Calculated properties

a shorted capacitor of polar (Pca21) Hf0.5Zr0.5O2 (001) between Mo(110) electrodes (8 cation planes thick, ordered alloy, bcc Mo strained to fit the film, abrupt single-domain model, polarization counted from cubic fluorite, with 1/6 O removed for each outermost cation at its top interface, polarized away from the top interface, at the interface that the polarization points toward) was studied in r2SCAN+rVV10 (remark: not checked against measurements; the film reconstructed here), where its area-normalised count of contacts from film zirconium to electrode molybdenum equals 15.1 per nm², its minimum distance between Zr in the film and Mo in the electrode equals 2.80 angstrom and its average contact length d_avg from zirconium in the film to molybdenum in the electrode equals 3.25 angstrom.